Simulation summary

Q: What does DFT-r2SCAN give for AlRhO$_{3}$ in R3m, #160?
A: The heat of formation is -2.10 eV per atom.

Q: What does DFT-r2SCAN give for Ba$_{2}$GaO$_{2}$N in C2/c, #15?
A: The heat of formation is -2.00 eV per atom.

Q: What does DFT-HSE06 give for MgGa$_{2}$SiN$_{4}$ in I-42m, #121?
A: The heat of formation is -0.88 eV per atom.

Q: What does DFT-r2SCAN give for Be$_{2}$PH in I-42d, #122?
A: The heat of formation is 0.08 eV per atom.

Task: estimate the DFT-HSE06 result for LaZnSiH in P3m1.
Answer: heat of formation -0.69 eV per atom

Q: What does DFT-r2SCAN give for YPb$_{3}$ in Pm-3m, #221?
A: The heat of formation is -0.37 eV per atom.
In experiments on YPb3 (Pm-3m), the formation enthalpy is -112.1 kJ/mol (direct isoperibol calorimetry).

Task: estimate the r2SCAN+rVV10 result for Zn$_{3}$In$_{8}$Sn$_{3}$N$_{14}$ in P2$_{1}$, #4.
Answer: heat of formation -0.14 eV per atom

Task: estimate the DFT-r2SCAN result for HfTi$_{2}$TaN$_{4}$ in P-3m1, #164.
Answer: heat of formation -1.73 eV per atom

Q: What does DFT-r2SCAN give for GaGe$_{2}$Si$_{2}$As in P3m1, #156?
A: The heat of formation is -0.12 eV per atom.

Task: estimate the HSE06+D3 result for titanium dioxide in R-3, #148.
Answer: heat of formation -3.10 eV per atom
As measured, TiO2 (phase not stated) has a formation enthalpy of -939.7 kJ/mol, or -3.246 eV/atom (298.15 K).

Task: estimate the DFT-r2SCAN result for BaCeP$_{2}$ in R-3m, #166.
Answer: heat of formation -1.46 eV per atom

Q: What does DFT-r2SCAN give for SrLaAuTe$_{3}$ in Pnma, #62?
A: The heat of formation is -1.47 eV per atom.